* CoGaTeO6 (space group C2/c): r²SCAN+U electron effective mass for density of states calculations 8.4 mₑ, 300 K effective density of conduction-band states N_C 6.1e+20 cm⁻³, energy distance to the next-lowest conduction band with the same spin orientation 0.38 eV, hole eff. mass 4.5 mₑ, density-of-states mass m_d* for holes 8.1 mₑ, 300 K effective density of valence-band states N_V 5.7e+20 cm⁻³
* Ta2NbTe2Se4 (space group P3m1): r²SCAN+rVV10 electronic density of states N(E_F) with SO coupling 0.48 per eV per atom
* Ca4N2ClF (space group R-3m): r2SCAN meta-GGA E(VB) − E(VB−1) 0.00 eV
* Pb4HgCl8 (space group C2/m): r²SCAN+rVV10 E_f -1.25 eV/atom
* Ta2CrCo3 (space group R-3m): r2SCAN meta-GGA abs. cross section per particle volume (small sphere in water, 400–700 nm) 10 μm²/μm³, abs. cross section per particle volume (small sphere in water, 700–1350 nm) 3.7 μm²/μm³
* MnRh2S4 (space group Fd-3m): r²SCAN shifted to the HSE06 gap zero-frequency electronic refractive index 3.31, optical permittivity ε_opt 10.9, real part of the complex refractive index at 589 nm 4.44, optical absorption edge at 1 μm⁻¹ (direct transitions only) 1.91 eV, theoretical absorption onset relative to the band gap 0.06 eV, optical absorption edge at 10 μm⁻¹ (direct transitions only) 2.08 eV
* Zr2MoGa (space group P4/mmm): r2SCAN meta-GGA electric field gradient V_zz at Zr 4.99 ×10²¹ V/m², asymmetry parameter of the electric field gradient at Zr 0.34, absolute value of the nuclear quadrupole coupling constant of zirconium 21.2 MHz, max. NQR freq. (Zr) 6.23 MHz, electric field gradient V_zz at Mo -3.12 ×10²¹ V/m², asymmetry parameter of the electric field gradient at Mo 0.00
* AgAuIn4 (space group P4/mmm): r2SCAN meta-GGA abs. cross section per particle volume (small sphere in water, 400–700 nm) 7.4 μm²/μm³, abs. cross section per particle volume (small sphere in water, 700–1350 nm) 3.6 μm²/μm³
* Y2PdAu (space group Amm2): r2SCAN meta-GGA ρλ along the worst axis 24.8 ×10⁻¹⁶ Ω m²
* ScZnAlSn (space group Pmmm): r2SCAN meta-GGA reflectivity (450 nm) 64 %, reflectivity (550 nm) 64 %, reflectivity (633 nm) 62 %, reflectivity (650 nm) 61 %
* TlNiOs2O8 (space group P-3): r²SCAN+U E_f -1.06 eV/atom
* HfFeCo4 (space group F-43m): r2SCAN meta-GGA incompressibility 190 GPa